* TiTa3N4 in Pm-3m: r²SCAN width of the transparency window above the lowest plasmon 0.00 eV, width of the energy window where the principal components of Re ε differ in sign 0.00 eV, C* 3, lightness L* 96, a* -1, b* 3